DFT results

* orthorhombic Zr2WO12P2, C_O, 8d site (0.07, 0.35, 0.87): r2SCAN with HSE06 band edges zero phonon line (hole capture at charge 0) 2.81 eV
* triclinic MnVP2O8F2 in P-1, triclinic: r2SCAN+U rms displacement along one axis at 0 K (Mn) 0.040 Å, rms displacement along one axis at 0 K (V) 0.039 Å, rms displacement along one axis at 0 K (P) 0.040 Å, rms displacement along one axis at 0 K (O) 0.058 Å, rms displacement along one axis at 0 K (F) 0.062 Å
* cubic InAuMg3 in Pm-3m, cubic, Au-197 Mossbauer data: r2SCAN quadrupole splitting (Au) -1.84 mm/s, field gradient Vzz (Au) -17.3 ×10²¹ V/m², field gradient's asymmetry (Au) 0.00
* orthorhombic AuLaSrSe3 in Cmcm, orthorhombic, Au-197 Mossbauer data: r2SCAN+rVV10 quadrupole splitting (Au) 1.19 mm/s, field gradient Vzz (Au) 9.75 ×10²¹ V/m², field gradient's asymmetry (Au) 0.97
* monoclinic BaZn2P2O8 in P21/c, monoclinic, Ba_i, at the allowed chemical potentials that minimize its formation energy: r2SCAN with HSE06 band edges (remark: further charges may be stable) formation energy with Fermi level in mid gap 1.05 eV
* monoclinic TiLaOSe2 in C2/m, monoclinic: r2SCAN magnetic moment 0.1 μB per atom
* rhombohedral Ga4HgSb4Te in R3m, rhombohedral, V_Te: HSE06 (remark: further charges may be stable) transition level above valence band (+2/0) 0.06 eV, transition level below conduction band (+2/0) 0.52 eV, transition level above valence band (0/-1) 0.43 eV, transition level below conduction band (0/-1) 0.14 eV, transition level above valence band (-1/-2) 0.45 eV, transition level below conduction band (-1/-2) 0.12 eV
* tetragonal TiAg2F6 in P42/mnm, tetragonal, Nb_Ti: r2SCAN with HSE06 band edges (remark: further charges may be stable) transition level above valence band (+1/0) 3.01 eV, transition level below conduction band (+1/0) 1.21 eV